Computed values

[DFT-HSE06] RbKCa2Sb2 (P4mm): theoretical band gap = 2.11 eV
[PET-OMat-S (machine-learned potential)] InGa5PSb5 (Pmm2): shear modulus (Hill average) = 27.13 GPa, Young's modulus (Hill average) = 67.92 GPa, Poisson's ratio (Hill average) = 0.252, Vickers hardness (empirical estimate) = 4.097 GPa, longitudinal speed of sound in a polycrystal = 3.966 km/s, transverse speed of sound in a polycrystal = 2.285 km/s